Formula, System, Theory, Remark, Initial-state oxygen 1s core-electron binding energy minus its mean value in the film without defects [eV], Initial-state chemical shift of the O 1s XPS binding energy from the same atom's defect-free value [eV]
a-InGaZnO4 cooled at a rate of 3 × 10¹² K/s, "O atom (bonded to 3 In and 1 Ga; 3.23 Å from the defect) at an O vacancy holding two H (charge +2; as one H on metal and a hydroxyl; the missing O was bonded to 2 In and 1 Ga; nearest metals Ga at 1.9 Å, In at 2.0 Å, In at 2.3 Å, Ga at 3.3 Å and Zn at 3.6 Å)", r²SCAN, "not checked against measurements; a learned potential made the glass; without the cell's charged background, about 0.2 eV higher per unit of positive charge; with the core hole its sign may differ", 0.27, 0.06